## rhombohedral SbP3 (R3, No. 146)
HSEsol results
theoretical band gap: 1.31 eV